* Al3Cu2Ti (Pm, no. 6), neutral Cu-site vacancy (9-fold site), 24-atom simulation cell: GGA-PBEsol electronic DOS in a window of about ±0.4 eV centered on the Fermi energy 0.467 states/eV per atom
* Ni9La2Si (Cmmm, no. 65): vdW-DF3-opt2 electronic DOS in a window of about ±0.4 eV centered on the Fermi energy 0.928 states/eV per atom
* AlCuV (I4mm, no. 107), neutral vanadium antisite on the Al site, 27-atom simulation cell: HSE12 electronic DOS in a window of about ±0.4 eV centered on the Fermi energy 0.372 states/eV per atom
* Au2AgIn2Sn (P-4m2), Ni substituting for Au, 1 in 8: HISS electronic DOS in a window of about ±0.4 eV centered on the Fermi energy 0.312 states/eV per atom
* NiBi2O6 (Pnnm), neutral O vacancy (site 2 of 2), 36-atom cell: GGA-PBEsol electronic DOS in a window of about ±0.4 eV centered on the Fermi energy 0.281 states/eV per atom, spin polarisation in the vicinity of the Fermi level -0.41 %, total spin magnetic moment of the cell 0.155 μ_B, largest on-site spin moment 0.139 μ_B
* MoTi4 (P-1, no. 2), neutral Ti antisite on the Mo site, 30-atom simulation cell: HSEsol electronic DOS in a window of about ±0.4 eV centered on the Fermi energy 0.858 states/eV per atom
* Zn4Pt4Sr3 (Immm, no. 71), neutral Zn antisite on the Pt site (3-fold site), 33-atom simulation cell: GGA-PBEsol electronic DOS in a window of about ±0.4 eV centered on the Fermi energy 0.373 states/eV per atom
* GaInB2As3Sb (P1, no. 1): r²SCAN+D3(BJ) electronic DOS in a window of about ±0.4 eV centered on the Fermi energy 0.090 states/eV per atom
* WTa5CN5 (Pm, no. 6), neutral N-site vacancy (site 1 of 5), 24-atom simulation cell: GGA-PBEsol electronic DOS in a window of about ±0.4 eV centered on the Fermi energy 0.249 states/eV per atom
* Ni5Rh3Ag (Fmm2, no. 42): HSE electronic DOS in a window of about ±0.4 eV centered on the Fermi energy 0.442 states/eV per atom, spin polarisation in the vicinity of the Fermi level -44.11 %, largest on-site spin moment 1.104 μ_B
* GaMn4CuSe8 (I-4m2, no. 119), neutral Se-site vacancy (next to 1 Ga and 3 Mn), 28-atom simulation cell: optB86b-vdW electronic DOS in a window of about ±0.4 eV centered on the Fermi energy 0.534 states/eV per atom, spin polarisation in the vicinity of the Fermi level 35.97 %, total spin magnetic moment of the cell 31.53 μ_B, largest on-site spin moment 3.802 μ_B
* PtTe (R-3m, no. 166): r²SCAN+D3(BJ) electronic DOS in a window of about ±0.4 eV centered on the Fermi energy 0.442 states/eV per atom
* AgNi4Zr (F-43m, no. 216), neutral Ag antisite on the Ni site, 24-atom simulation cell: HSE12 electronic DOS in a window of about ±0.4 eV centered on the Fermi energy 0.351 states/eV per atom
* Pt2B (P6_3/mmc, no. 194), Pt-site Hf, 2.78% Hf substitution: BEEF-vdW electronic DOS in a window of about ±0.4 eV centered on the Fermi energy 0.455 states/eV per atom
* SrCo2Al9 (P6/mmm), Au substituting for Co, 1 in 4: optB88-vdW electronic DOS in a window of about ±0.4 eV centered on the Fermi energy 0.267 states/eV per atom
* Al3GaPt4La2 (P-4m2, no. 115), neutral interstitial H, 40-atom simulation cell: GGA-PBEsol electronic DOS in a window of about ±0.4 eV centered on the Fermi energy 0.665 states/eV per atom
* V2TaGe6 (C222, no. 21), vanadium-site Hf, 1 out of 8: vdW-DF3-opt2 electronic DOS in a window of about ±0.4 eV centered on the Fermi energy 0.442 states/eV per atom
* ZrMn6AlSn5 (P-6m2), In substituting for Sn (site 3 of 4), 1 in 15: GGA-PBEsol electronic DOS in a window of about ±0.4 eV centered on the Fermi energy 0.666 states/eV per atom, spin polarisation in the vicinity of the Fermi level 7.24 %, largest on-site spin moment 2.222 μ_B
* GaFe2Si (P4/mmm, no. 123), Si-site Zn, 1 out of 8: r²SCAN+rVV10 (remark: doubtful: the cells may be in different spin or electronic states, so their differences needn't come from the stated change) electronic DOS in a window of about ±0.4 eV centered on the Fermi energy 0.603 states/eV per atom, spin polarisation in the vicinity of the Fermi level -24.34 %, total spin magnetic moment of the cell 4.58 μ_B, largest on-site spin moment 1.169 μ_B
* Co8Nb3Ti (P3m1, no. 156), Nb-site Sn (next to 12 Co and 4 Nb), 1 out of 9: r²SCAN+rVV10 (remark: doubtful) electronic DOS in a window of about ±0.4 eV centered on the Fermi energy 1.178 states/eV per atom, spin polarisation in the vicinity of the Fermi level -23.73 %, total spin magnetic moment of the cell 34.99 μ_B, largest on-site spin moment 1.770 μ_B
* 9R-RuBaO3, Ru-site In (site 1 of 2), 1 out of 6: HSE12s electronic DOS in a window of about ±0.4 eV centered on the Fermi energy 0.301 states/eV per atom
* zinc-blende FeN (F-43m): HSE electronic DOS in a window of about ±0.4 eV centered on the Fermi energy 0.311 states/eV per atom
* PtNi2Al3 (P4/mmm), Ga substituting for Al (14-fold site), 1 in 12: GGA-PBEsol electronic DOS in a window of about ±0.4 eV centered on the Fermi energy 0.405 states/eV per atom
* CrMoW3N5 (P3m1, no. 156): r²SCAN+SOC electronic DOS in a window of about ±0.4 eV centered on the Fermi energy 0.639 states/eV per atom
* In3RhIr2Ti3 (P-62m, no. 189): r²SCAN+SOC (remark: doubtful: the average over energy may be far from the value at the Fermi level itself, and can even change the other way) electronic DOS in a window of about ±0.4 eV centered on the Fermi energy 0.505 states/eV per atom
* NiCo3Mo2Si6 (Pm, no. 6): WC electronic DOS in a window of about ±0.4 eV centered on the Fermi energy 0.451 states/eV per atom
* Al3Cu3Ni2 (P-62m, no. 189), Al-site In, 1 out of 9: r²SCAN+SOC electronic DOS in a window of about ±0.4 eV centered on the Fermi energy 0.290 states/eV per atom
* CuSrP (P-6m2, no. 187), neutral Cu antisite on the P site, 24-atom simulation cell: HSE electronic DOS in a window of about ±0.4 eV centered on the Fermi energy 0.274 states/eV per atom
* Al5Ta4 (I4/mmm, no. 139), neutral Ta-site vacancy, 27-atom simulation cell: r²SCAN electronic DOS in a window of about ±0.4 eV centered on the Fermi energy 0.446 states/eV per atom
* V6Ta7 (R-3m, no. 166): HSE12 electronic DOS in a window of about ±0.4 eV centered on the Fermi energy 0.585 states/eV per atom
* In3Au3Pd2 (P31m, no. 157), Au-site Cd, 1 out of 9: GGA-PBEsol (remark: doubtful) electronic DOS in a window of about ±0.4 eV centered on the Fermi energy 0.258 states/eV per atom
* Y4HfN5 (I4/m), B substituting for N (next to 2 Hf and 4 Y), 1 in 15: GGA-PBEsol electronic DOS in a window of about ±0.4 eV centered on the Fermi energy 0.145 states/eV per atom